Computed values

| compound | space group | theory | remark | result |
|---|---|---|---|---|
| orthorhombic Cu2Pd3O8 | Imm2 | LDA | doubtful: it includes the strain energy of another functional's geometry | energy of mixing from Cu5O8 and Pd5O8 in the F-43m structure -59.31 meV/atom |
| cubic Cu4PdO8 | F-43m | MACE-MPA-0 (machine-learned potential) | - | energy of mixing from Cu5O8 and Pd5O8 in the F-43m structure 85.70 meV/atom; Poisson's ratio (Hill average) 0.452; longitudinal speed of sound in a polycrystal 4.953 km/s; transverse speed of sound in a polycrystal 1.470 km/s; elastic Debye temperature 221.1 K |